Calculated properties

When the (101) facet of Co4Be3B (cobalt beryllium boride) (space group P4/mmm, no. 123) is calculated with PBEsol, the surface energy is 3.1 J m-2.
We ran r2SCAN on the (0001) facet of Hf2InN (hafnium indium nitride) (space group P63/mmc, no. 194) and found that its surface energy is 1.9 J m-2.
When the (10-11) facet of Ti2TlC (titanium thallium carbide) (space group P63/mmc, no. 194) is calculated with r2SCAN, the surface energy is 1.9 J m-2.
We ran r2SCAN on the (112) surface of NaAgGa2O4 (space group I-4) and found that its surface energy is 1.3 J m-2.
We ran r2SCAN on a Ti4SiC2(011) slab (space group Cmcm, no. 63) and found that its surface energy is 2.3 J m-2.
We ran r2SCAN on the (111) facet of NaAgGa6 intermetallic (space group P4/mmm, no. 123) and found that its surface energy is 0.7 J m-2.
We ran r²SCAN+rVV10 on the (01-11) facet of Bi4Al2S9 (bismuth aluminum sulfide) (space group P-3c1, no. 165) and found that its surface energy is 0.4 J m-2.
We ran r2SCAN on the (0001) facet of Li4MgAu intermetallic (space group P3m1, no. 156) and found that its surface energy is 0.5 J m-2.
When the (10-1) facet of Ti10O13 (titanium oxide) (space group C2/m, no. 12) is calculated with r2SCAN, the surface energy is 1.2 J m-2.
When the (100) surface of NiV2O6 (space group P-1) is calculated with r²SCAN+U+rVV10, the surface energy is 1.0 J m-2.
When a Cs3IO5(111) slab (space group Cmcm, no. 63) is calculated with r2SCAN, the surface energy is 0.3 J m-2.
When an Ag2CdGeO4(301) slab (space group I-4, no. 82) is calculated with r2SCAN, the surface energy is 0.7 J m-2.
We ran r2SCAN on the (130) facet of LiHf2N3 (lithium hafnium nitride) (space group Cmcm, no. 63) and found that its surface energy is 1.4 J m-2.
We ran r2SCAN on a half-Heusler ZrRhBi(100) slab and found that its surface energy is 1.5 J m-2.
We ran r²SCAN+rVV10 on the (10-2) surface of Pb2P2S6 (space group P21/c) and found that its surface energy is 0.3 J m-2.
We ran r²SCAN+rVV10 on a barite-type RbClO4(001) slab and found that its surface energy is 0.2 J m-2.
We ran r2SCAN on the (10-10) facet of TaFeB (tantalum iron boride) (space group P-62m, no. 189) and found that its surface energy is 3.5 J m-2.
When the (10-12) facet of Hf5Sn3 intermetallic (space group P63/mcm, no. 193) is calculated with r2SCAN, the surface energy is 1.6 J m-2.
We ran r2SCAN on the (211) facet of Rb6MgCl8 (rubidium magnesium chloride) (space group Fm-3m, no. 225) and found that its surface energy is 0.2 J m-2.
We ran r2SCAN on the (331) surface of TlBa2TaO6 (space group Fm-3m) (remark: may be polar) and found that its surface energy is 1.1 J m-2.
We ran r²SCAN+rVV10 on a Sb4O5I2(100) slab (space group P21/c, no. 14) and found that its surface energy is 0.2 J m-2.
We ran r2SCAN on the (010) facet of Ag2S3 (silver sulfide) (space group Fdd2, no. 43) (remark: perhaps lowered by a distortion) and found that its surface energy is 0.2 J m-2.
When the (101) surface of TaMo2Be2 (space group P4/mbm) is calculated with r2SCAN, the surface energy is 3.6 J m-2.
When the (0001) facet of CdSn2As2 (cadmium tin arsenide) (space group R-3m, no. 166) is calculated with r²SCAN+rVV10, the surface energy is 0.5 J m-2.
When a SrCu2GeSe4(100) slab (space group Ama2, no. 40) is calculated with r2SCAN, the surface energy is 0.5 J m-2.
When the (110) facet of Fe3Co7 intermetallic (space group P4/mmm, no. 123) is calculated with r2SCAN, the surface energy is 2.6 J m-2.
We ran r2SCAN on the (010) surface of Mg7Pd2Ga2 (space group C2/m) and found that its surface energy is 0.7 J m-2.
We ran r2SCAN on the (112) facet of Na3CuO2 (sodium copper oxide) (space group Ibam, no. 72) and found that its surface energy is 0.5 J m-2.
We ran r²SCAN+rVV10 on the (112) facet of Sc3AuO (scandium gold oxide) (space group I4/mcm, no. 140) and found that its surface energy is 1.9 J m-2.
When the (001) surface of Pr4Ni3C5 (space group C2/m) (no spin) is calculated with r2SCAN, the surface energy is 1.2 J m-2.
When the (112) surface of Ba8P5Br (space group I-4) is calculated with r²SCAN+rVV10 (remark: may be polar), the surface energy is 0.7 J m-2.
We ran r²SCAN+rVV10 on the (101) surface of PtInGe (space group P4/nmm) and found that its surface energy is 1.0 J m-2.